First-principles data

compound  case  method  remark  intrinsic coercive field for forward switching, from the steepest slope of the energy path [MV/cm]  intrinsic coercive field from the maximum slope of the switching path, backward [MV/cm]
polar orthorhombic (Pca21) Hf0.5Zr0.5O2 with Sc on 6.25% of the cation sites, compensating vacancies on 1.56% of the O sites and uncompensated vacancies on 3.12% of the O sites  stress-free, one quasi-random Hf15Zr15Sc2O61 cell, uniform polarization reversal with oxygen crossing the cation planes, through Pbcm  r2SCAN+rVV10  this method missed its lab check; real films switch at far lower fields  15.4  14.6
polar orthorhombic (Pca2_1) ZrO2, Sn on 3.12% of cation sites, uncompensated O vacancies on 1.56% of O sites  stress-free, one quasi-random Zr31SnO63 cell, uniform polarization reversal through the tetragonal structure  r2SCAN  the same calculation in r2SCAN+rVV10 missed its lab check; real films switch at far lower fields  8.1  4.1
polar orthorhombic ZrO2 with Si substituting for 6.25% of the cations  (111) film at 0% biaxial strain, one quasi-random Zr30Si2O64 cell, uniform polarization reversal with the polar and spacer layers swapping roles  PBEsol  the same calculation in r2SCAN+rVV10 missed its lab check; real films switch at far lower fields  12.4  9.9
wurtzite GaN with Zn on 18.8% of the cation sites and compensating vacancies on 6.25% of the N sites  stress-free, one quasi-random Ga39Zn9N45 cell, uniform polarization reversal through the layered hexagonal structure  PBEsol  the same calculation in r2SCAN+rVV10 missed its lab check; real films switch at far lower fields  38.6  37.5
polar orthorhombic (Pca21) HfO2 with Ba on 3.12% of the cation sites and compensating vacancies on 1.56% of the O sites  (111) film at -1% biaxial strain, one quasi-random Hf31BaO63 cell, uniform polarization reversal with oxygen crossing the cation planes, through Pbcm  r2SCAN  the same calculation in r2SCAN+rVV10 missed its lab check; real films switch at far lower fields  19.2  21.2
wurtzite GaN with Zn on 8.33% of the cation sites and Hf on 8.33% of the cation sites  stress-free, one quasi-random Ga40Zn4Hf4N48 cell, uniform polarization reversal through the layered hexagonal structure  PBEsol  the same calculation in r2SCAN+rVV10 missed its lab check; real films switch at far lower fields  29.8  28.9
polar orthorhombic (Pca21) ZrO2 with Cd on 6.25% of the cation sites and compensating vacancies on 3.12% of the O sites  stress-free, one quasi-random Zr30Cd2O62 cell, uniform polarization reversal through the tetragonal structure  LDA  the same calculation in r2SCAN+rVV10 missed its lab check; real films switch at far lower fields  6.8  5.6
polar orthorhombic (Pca21) Hf0.5Zr0.5O2 with Ga on 6.25% of the cation sites and compensating vacancies on 1.56% of the O sites  (001) film at +1% biaxial strain, one quasi-random Hf15Zr15Ga2O63 cell, uniform polarization reversal with the polar and spacer layers swapping roles  PBEsol  the same calculation in r2SCAN+rVV10 missed its lab check; real films switch at far lower fields  27.2  18.9
polar orthorhombic (Pca21) HfO2 with Sr on 3.12% of the cation sites and compensating vacancies on 1.56% of the O sites  (111) film at 0% biaxial strain, one quasi-random Hf31SrO63 cell, uniform polarization reversal with oxygen crossing the cation planes, through Pbcm  r2SCAN  the same calculation in r2SCAN+rVV10 missed its lab check; real films switch at far lower fields  20.1  18.9
polar orthorhombic (Pca21) ZrO2 with Mn on 6.25% of the cation sites and compensating vacancies on 3.12% of the O sites  stress-free, one quasi-random Zr30Mn2O62 cell, uniform polarization reversal with the polar and spacer layers swapping roles  r2SCAN  the same calculation in r2SCAN+rVV10 missed its lab check; real films switch at far lower fields  7.8  3.2
polar orthorhombic (Pca21) HfO2 with Ca on 3.12% of the cation sites and compensating vacancies on 1.56% of the O sites  (001) film at +2% biaxial strain, one quasi-random Hf31CaO63 cell, uniform polarization reversal with the polar and spacer layers swapping roles  LDA  the same calculation in r2SCAN+rVV10 missed its lab check; real films switch at far lower fields  23.8  16.4
polar orthorhombic (Pca21) Hf0.5Zr0.5O2 with Ca on 3.12% of the cation sites and compensating vacancies on 1.56% of the O sites  (111) film at -1% biaxial strain, one quasi-random Zr16Hf15CaO63 cell, uniform polarization reversal with oxygen crossing the cation planes, through Pbcm  r2SCAN+rVV10  this method missed its lab check; real films switch at far lower fields  15.9  16.3
polar orthorhombic Hf0.5Zr0.5O2 with Ti substituting for 6.25% of the cations  (111) film at 0% biaxial strain, one quasi-random Hf15Zr15Ti2O64 cell, uniform polarization reversal with the polar and spacer layers swapping roles  r2SCAN  the same calculation in r2SCAN+rVV10 missed its lab check; another path to the same state is lower; real films switch at far lower fields  8.7  8.7
wurtzite GaN with 8.33% La on the cation sublattice  (0001) film at +2% biaxial strain, one quasi-random Ga44La4N48 cell, uniform polarization reversal through the layered hexagonal structure  PBEsol  the same calculation in r2SCAN+rVV10 missed its lab check; real films switch at far lower fields  33.8  33.6
polar orthorhombic (Pca21) Hf0.5Zr0.5O2 with La on 6.25% of the cation sites and compensating vacancies on 1.56% of the O sites  (111) film at 0% biaxial strain, one quasi-random Hf15Zr15La2O63 cell, uniform polarization reversal with oxygen crossing the cation planes, through Pbcm  LDA  the same calculation in r2SCAN+rVV10 missed its lab check; real films switch at far lower fields  17.9  16.7
Ta/N co-substituted polar orthorhombic Hf0.5Zr0.5O2, Ta at 3.12% of the cation sublattice and N at 1.56% of the anion sublattice  stress-free, one quasi-random Zr16Hf15TaO63N cell, uniform polarization reversal through the tetragonal structure  LDA  the same calculation in r2SCAN+rVV10 missed its lab check; real films switch at far lower fields  14.4  14.7